DFT results

Ru₂Si (space group Pnma)
functional: optB86b-vdW
remark: doubtful: it includes the strain energy of another functional's geometry
enthalpy of formation: -0.35 eV atom⁻¹

Ga₅N₂As₃ (space group Cm), neutral As vacancy defect (Vac_As) (site 1 of 2), 30-site supercell, all Δμ = 0 relative to the elemental phases
functional: MACE-MPA-0+D3(BJ) (machine-learned potential)
formation enthalpy: 1.48 eV

In₂GaAlS₆ (space group R3)
functional: DFT-PBEsol
remark: doubtful: it includes the strain energy of another functional's geometry
enthalpy of formation: -0.68 eV atom⁻¹

Al₃InO₆ (space group Pc)
functional: DFT-PBE
remark: doubtful
hole conductivity effective mass (directional harmonic mean): 2.540 m0

Ga₂TeSe (space group P6₃mc), neutral Cu at an interstitial site (Cuᵢ), 72-site supercell, all Δμ = 0 relative to the elemental phases
functional: r2SCAN+D3(BJ)
remark: doubtful
formation enthalpy: 1.61 eV

Y₂ScAlN₄ (space group P2/m), neutral Al on the Y site (Al_Y) (site 2 of 2), calculated in a cell of 32 atoms
functional: TPSS
calculated widest band gap in the vicinity of the Fermi level: 0.491 eV
calculated gap between the highest occupied and lowest unoccupied levels: 0.491 eV

nickelous oxide (space group R3̄m), neutral O self-interstitial (Oᵢ), supercell size: 28 atoms, chemical potential limit: O-rich
functional: AM05
remark: doubtful: it includes the strain energy of another functional's geometry
formation enthalpy: 1.44 eV

rock-salt CaO (space group Fm-3m), (110) surface, 13.3 Å film
functional: HSE06@PBE
electron affinity (EA): 1.20 eV
observed: CaO (Fm-3m): electron affinity 0.8 eV (approximate)